Simulation summary

compound; case; functional; shortest bond from adsorbate O to surface Ru [Å]; largest change in O-H bond length on adsorption [Å]
H2O on O-precovered Ru(0001) (quarter monolayer, hcp hollows, 2×2 periodicity); adsorbed without dissociation, 0.99/nm²; r²SCAN+rVV10; 2.24; 0.009